According to HISS, the (001) facet of BaCdS2 (space group Pnma) (t_film = 20.7 Å) has an E_vac − E_CBM of 3.95 eV. According to BEEF-vdW, a neutral Ru vacancy (9-fold site) in Y3NbRu4 (space group P4/mmm) (32-atom cell, from the pure elements) (remark: doubtful: it includes the strain energy of another functional's geometry) has a formation energy E_f of 1.90 eV. At the DFT-HSE06 level, selenium replacing oxygen (3-fold site) in cotunnite hafnium oxide (space group Pnma) (sublattice concentration 1/16) shows a calculated widest gap in the density of states around E_F of 4.085 eV and a calculated highest occupied to lowest unoccupied eigenvalue gap of 4.085 eV. In the lab, undoped HfO2 (phase not stated) shows a band gap of 5.8 eV. According to DD-RSH-CAM, a neutral vacant zinc site (site 5 of 6) in ordered Cd0.25Zn0.75S0.75Se0.25 (space group P3m1) (cell size N_atoms = 48) (remark: doubtful: the moment doesn't fit the electron count, so bands are partly filled on this k-mesh) has a calculated widest gap in the density of states around E_F of 1.915 eV, a calculated highest occupied to lowest unoccupied eigenvalue gap of 0.000 eV, a total spin moment m_s of the cell of 1 μB and a maximum local spin moment of 0.494 μB. At the DFT-PBEsol level, Zr6CoSi2 (space group P31m) shows a density of states within about 0.4 eV of the Fermi energy of 1.019 states/eV per atom. At the DFT-HSE06 level, the (101) facet of ordered Rb2S0.5Se0.5 (space group P4/mmm) (t_film = 18.0 Å) shows a calculated bandgap energy of 2.56 eV. According to optB88-vdW, Cd2Al7GeAs8S2 (space group Cm) (long dopant–dopant distance) has a maximum local spin moment of 0.001 μB. At the DFT-r2SCAN level, the (100) facet of YGe3 (space group Cmcm) (t_film = 6.0 Å) shows a density of states within about 0.2 eV of the Fermi energy of 0.552 states/eV per atom. According to DFT (LDA), the (110) facet of Ru4Ir4Ni (space group I4/mmm) (t_film = 11.3 Å) (remark: doubtful: it includes the strain energy of another functional's geometry) has a γ_surf of 4.06 J m-2. At the DFT-HSE06 level, sulfur replacing selenium in AgIn2PSe2 (space group I-4m2) (sublattice concentration 1/10) shows a unit-cell edge length a of 4.191 Å, a c-axis lattice parameter of 18.54 Å, an average of the 4 shortest interatomic distances from the doping site of 2.533 Å and a relative change in volume per atom of -0.870 %. According to DFT-r2SCAN, La8P4Se2S (space group C2/m) has a ΔH_f of -1.93 eV atom⁻¹. At the DFT-r2SCAN level, a (010) film of CrRh2 (about 14 Å thick ({10-10} on the underlying hexagonal axes)) shows a WF of 4.98 eV. At the r2SCAN+D3(BJ)-ATM level, YCu4 (space group I4/mmm) shows a ΔH_f of -0.11 eV atom⁻¹. At the RS-DDH level, a neutral La vacancy (site 2 of 3) in La3YO6 (space group P-6m2) (30-atom cell) shows a calculated widest gap in the density of states around E_F of 3.289 eV, a total spin moment m_s of the cell of 1 μB and a maximum local spin moment of 0.260 μB. At the DFT-PBEsol level, the (110) surface of Cr2CoGe (space group F-43m) (8.1 Å film) (remark: doubtful) shows a nearest-neighbor distance averaged over all atoms of 2.381 Å, a distance between the top and bottom atomic planes of the slab of 6.512 Å and a shortest interatomic distance of 2.296 Å. At the DFT-PBEsol level, LaIrAl2 (space group R3m) (remark: without LO-TO splitting) shows a highest Γ-point phonon frequency of 364 cm^-1. According to r2SCAN+SOC, a neutral H interstitial in BaCo2Ga9 (space group P6/mmm) (24-atom cell, from the pure elements) has a formation energy E_f of 0.36 eV. At the DFT-r2SCAN level, TaVCrC2 (space group R3m) shows an average volume per atom of 10.6 Å^3/atom. According to DFT (LDA), Sc substituting for Hf in HfNiAl5 (space group P4/mmm) (1 in 4) has a density of states within about 0.4 eV of the Fermi energy of 0.368 states/eV per atom. According to HISS, the (100) facet of La2Ir2Pt2P3 (space group I-4m2) (t_film = 8.2 Å) has a WF of 4.15 eV. At the DFT-r2SCAN level, In2Ga2B4As5P3 (space group P1) (remark: doubtful: it includes the strain energy of another functional's geometry) shows a ΔH_f of -0.11 eV atom⁻¹. According to WC, the (100) facet of LaCuAlSi2 (space group I-4m2) (t_film = 4.1 Å) has a WF of 3.55 eV. According to DFT-PBEsol, a neutral vacant oxygen site in Zr2O (space group P-3m1) (cell size N_atoms = 27) has a density of states within about 0.4 eV of the Fermi energy of 0.515 states/eV per atom. At the DFT-PBEsol level, the (110) surface of Al2PSb (space group I-42d) (8.2 Å film) shows a calculated direct band gap of 1.155 eV. According to DFT (LDA), the (110) facet of ScHfCo2 (space group P4/mmm) (t_film = 4.4 Å) has a density of states within about 0.2 eV of the Fermi energy of 0.996 states/eV per atom and a maximum local spin moment of 0.000 μB. According to DFT-HSE06, Si substituting for Sb in Y8Sb3Te4S (space group R-3m) (1 in 6) has a density of states within about 0.4 eV of the Fermi energy of 0.353 states/eV per atom. At the optB86b-vdW level, a neutral He interstitial in ZnV2O6 (space group Amm2) (36-atom cell, from the pure elements) (remark: doubtful: it includes the strain energy of another functional's geometry) shows a formation energy E_f of 0.03 eV. At the DFT-r2SCAN level, the (010) facet of BaSrCrO4 (space group P21/m) (t_film = 11.5 Å) shows a γ_surf of 0.58 J m-2. According to HISS, the (110) facet of Co4AgAl5 (space group P4/mmm) (t_film = 4.0 Å) has a density of states within about 0.2 eV of the Fermi energy of 0.353 states/eV per atom. At the SOGGA level, Ti6CBi2 (space group I4/mmm) (remark: doubtful: it includes the strain energy of another functional's geometry) shows a ΔH_f of -0.37 eV atom⁻¹. At the PET-OMAD-S (machine-learned potential) level, BaMg6Ag3Au (space group P-6m2) shows an average volume per atom of 22.0 Å^3/atom. At the DFT-PBEsol level, ordered ZnSnAsP0.5Sb0.5 (space group P1) shows a calculated bandgap energy of 0.00 eV.